| formula | symmetry | method | result |
|---|---|---|---|
| SrEr₂O₄ (strontium erbium oxide) | Pnma | r²SCAN | hole effective mass along [001] 1.8 m_e; mh* along b 3.1 m_e; a-axis hole effective mass 3.8 m_e |
| Al₂TiBr₈ (aluminum titanium bromide) | Pnnm | r²SCAN+U+rVV10 shifted to the HSE06 gap | real part of the refractive index for E ∥ a at 589 nm 1.89; b-axis refractive index at 589 nm 1.88; refractive index for 589 nm light polarised parallel to the c-axis 1.82 |
| intermetallic DyMg₂Cu₉ | P6₃/mmc | r²SCAN | plasma energy ħω_p 4.53 eV; √⟨v_F²⟩ 5.23 ×10⁵ m/s; ρλ 13.7 ×10⁻¹⁶ Ω m²; ħω_p,min 3.49 eV; maximum plasma energy ħω_p 6.11 eV; product of bulk resistivity and mean free path (ρ0λ) along the optimal axis 8.06 ×10⁻¹⁶ Ω m² |
| intermetallic YAg₂Sn | Pmmn | r²SCAN | small-sphere absorption in water over the 400–700 nm range 19 μm²/μm³; small-sphere absorption in water over the 700–1350 nm range 5.1 μm²/μm³ |